formula & space group & case & measured & functional & remark & result \\
\hline
Nb9Se & Cmcm & - & - & r2SCAN+rVV10 & - & net magnetization 0.00 μB/atom \\
RbCrF4 & P4/mbm & - & - & r2SCAN+rVV10 & - & cell volume per atom 14.6 Å³/atom \\
brownmillerite-type Ca2MnAlO5 & - & - & - & r²SCAN & - & calculated E_g 0.00 eV \\
MnCrS2 & Pnnm & - & - & r²SCAN & - & largest atom-resolved magnetic moment 4.26 μ_B; μ_0M 0.00 T; ferromagnetic stabilization energy relative to the lowest competing magnetic order -139 meV per magnetic atom \\
Cs2HgTe & Fm-3m & - & - & r2SCAN+rVV10 & - & net magnetization 0.00 μB/atom \\
Lu6FePb2 & P-62m & - & - & r²SCAN & - & cell volume per atom 25.9 Å³/atom \\
BaMnFe3O7 & Cc & - & - & r2SCAN+U & - & density 4.90 g/cm3; E_hull (compound itself excluded from the hull) 11 meV per atom \\
TaWC & P3m1 & - & - & GGA-PBE & - & density 15.73 g/cm3; E_hull (compound itself excluded from the hull) 72 meV per atom; E_coh 8.46 eV/atom; Fermi-level density of states 0.34 per eV per atom \\
Na2(NO2)(NO3) & P1 & - & - & r²SCAN & - & electronic contribution to the dielectric constant from r2SCAN 2.11 \\
K2Sr(O2)2 & Ibam & - & - & r²SCAN & - & density 3.26 g/cm3; E_hull (compound itself excluded from the hull) 18 meV per atom; E_coh 3.70 eV/atom \\
LaMgAuSb2 & P3m1 & - & - & PBE0 & - & net magnetization 0.00 μB/atom \\
Rb2LiMoCl6 & R-3m & - & - & r2SCAN+U+rVV10 & - & ΔE_f -1.90 eV/atom \\
CePtIn4 & Cmcm & - & - & r²SCAN & - & density 9.23 g/cm3; E_hull (compound itself excluded from the hull) 4 meV per atom; E_coh 3.86 eV/atom; Fermi-level density of states 0.36 per eV per atom \\
SrPbHgWO6 & R3 & - & - & DD-r2SCANH with spin-orbit coupling & - & offset of the lowest direct gap above the band gap computed with DD-r²SCANH 0.00 eV \\
La3Pd2Au2Zn4 & Immm & - & - & r²SCAN & - & calculated E_g 0.00 eV \\
Ca2NCl & R-3m & - & - & HSE & - & calculated minimum vertical gap between the valence and conduction bands 3.56 eV; density 2.82 g/cm3 \\
YCr2O6 & P-31m & element: Li & - & r2SCAN+U & - & calculated E_g (Li-filled) 0.70 eV \\
CsRb2Au3Te3 & R-3c & - & - & HSE & - & calculated E_g 2.47 eV \\
claudetite II (As2O3) & - & - & formation enthalpy -156.2 kcal/mol (claudetite, single crystal, 298 K) & HSE06+D3 & - & ΔE_f -1.19 eV/atom \\
TiFe5Al2 & I4_1/amd & - & - & r²SCAN & - & density 6.19 g/cm3; E_hull (compound itself excluded from the hull) 46 meV per atom; E_coh 4.60 eV/atom; Fermi-level density of states 0.57 per eV per atom \\
NaYHf2O6 & Imm2 & - & - & r²SCAN & - & ΔE_f -3.50 eV/atom \\
Hf3NiCu2Al3 & P-62m & - & - & r²SCAN & - & net magnetization 0.00 μB/atom \\
Cs4MgSb2 & R-3m & - & - & GGA-PBE & - & density 3.28 g/cm3; E_hull (compound itself excluded from the hull) 33 meV per atom; E_coh 1.83 eV/atom \\
Sm7Rh3 & P6_3mc & - & - & GGA-PBE & - & density 8.26 g/cm3; E_hull (compound itself excluded from the hull) -1 meV per atom; Fermi-level density of states 0.93 per eV per atom \\
Sb2S3 & Pna21 & - & Sb2S3 (Pnma): formation enthalpy -141.8 kJ/mol (298 K) & r2SCAN+rVV10 & - & ΔE_f -0.28 eV/atom \\
Cs2MgI2Cl4 & P4/mmm & - & - & r²SCAN & - & cell volume per atom 39.4 Å³/atom \\
chalcopyrite ZnSiSb2 & - & - & - & HSE & - & calculated minimum vertical gap between the valence and conduction bands 1.39 eV \\
Ba3PdBr4 & I4/mcm & - & - & r2SCAN+rVV10 & the crystal is unstable & energy required to release solid Br 2.93 eV per Br atom \\
cubic Laves phase CaPd2 & - & - & - & r²SCAN & - & net magnetization 0.00 μB/atom \\
K3CrO4 & I-42m & - & - & r²SCAN & - & cell volume per atom 18.2 Å³/atom \\
LuAlO3 & R-3c & - & - & GGA-PBE & - & net magnetization 0.00 μB/atom \\
RbAu4 & Cmcm & - & - & r²SCAN & - & density 9.11 g/cm3; E_hull (compound itself excluded from the hull) 72 meV per atom; E_coh 3.06 eV/atom; Fermi-level density of states 0.24 per eV per atom \\